Formula  Symmetry  Theory  Result
orthorhombic Co$_2$GeSc$_2$  #71  r²SCAN  computed band gap E$_g$ 0.00 eV
PdAg7  Fm-3m  r²SCAN  mean Pd Bader volume 17.7 Å3; mean Ag Bader volume 16.8 Å3
orthorhombic Ca$_2$La$_3$Mg$_3$  #71  r²SCAN  resistivity × MFP, worst axis 62.0 ×10⁻¹⁶ Ω m²; spin polarization of the current 3 %
Sc10PdAg3  P63/mmc  r²SCAN  unscreened intraband plasma energy 1.39 eV; lowest unscreened intraband plasma energy over electric-field directions 0.88 eV; lowest volume plasmon energy E$_p$ 12.22 eV; −ε$_1$/ε$_2$ at 633 nm 0.12; fraction of incident sunlight absorbed by an opaque specimen 43 %; luminous transmittance T$_{lum}$ for a 10 nm thin film 27 %
MgNiP2O7  P21/c  r²SCAN+U  energy above the convex hull 1 meV atom⁻¹; ρ$_{calc}$ 3.59 g/cm³
orthorhombic Fe$_4$HfSi$_2$  #58  r²SCAN  intraband plasma frequency 1.78 eV; v$_F$,rms 1.84 ×10⁵ m/s; product of resistivity and mean free path 31.5 ×10⁻¹⁶ Ω m²; smallest intraband plasma frequency 1.25 eV; largest principal plasma frequency 2.06 eV; ρλ product along the best axis 24.2 ×10⁻¹⁶ Ω m²
LaIr2B2C  I4/mmm  r²SCAN  boron 2p occupation number per atom 2.5; centre of gravity of the occupied B 2p states with respect to the Fermi energy -4.80 eV; carbon 2p occupation number per atom 3.3; centre of gravity of the occupied C 2p states with respect to the Fermi energy -3.80 eV
tetragonal CuRu$_4$Ti$_5$  #123  r²SCAN  R(450 nm) 59 %; R(550 nm) 55 %; R(633 nm) 56 %; R(650 nm) 55 %